* SrPdH<sub>6</sub> (space group #166): MACE-MPA-0 (machine-learned potential) bulk modulus 41 GPa
* Ca3Zn3BiP2H3 (space group R3): DFT (PBEsol) bulk modulus 56 GPa
* AuAlS<sub>2</sub> (space group #166): DFT (PBEsol) bulk modulus 86 GPa
* HfO<sub>2</sub> (space group #137): r2SCAN meta-GGA bulk modulus 208 GPa; vs observed: HfO2 (PbCl2 type, Pnma): bulk modulus 340 GPa
* Ga<sub>2</sub>AlP<sub>2</sub>N (space group #8): r2SCAN meta-GGA bulk modulus 109 GPa
* Ba<sub>5</sub>N<sub>2</sub>S<sub>2</sub> (space group #12): HSE06 hybrid DFT bulk modulus 40 GPa
* YbWO<sub>4</sub> (space group #65): PET-OMat-S (machine-learned potential) bulk modulus 185 GPa
* Y2O2ClI (space group P4mm): DFT (PBEsol) bulk modulus 31 GPa